MgCd$_3$Zn$_2$O$_6$ (Cm, No. 8) / DFT (PBEsol) / Mg$_2$ZnO$_3$–Cd$_2$ZnO$_3$ mixing energy (C2/m endmembers as reference) 36.80 meV atom⁻¹